Rh(hfac)(CO)2 adsorbed on Rh(211) precovered with 5.6 O per nm², 1.78 nm² cell, hfac: hexafluoroacetylacetonate by rev-vdW-DF2 -> shortest bond from adsorbate Rh to surface Rh 2.63 Å, shortest bond from adsorbate C to surface Rh 1.97 Å, longest Rh-C bond length within the adsorbate 2.06 Å, longest C-O bond length within the adsorbate 1.27 Å, longest Rh-O bond length within the adsorbate 2.14 Å, longest C-C bond length within the adsorbate 1.55 Å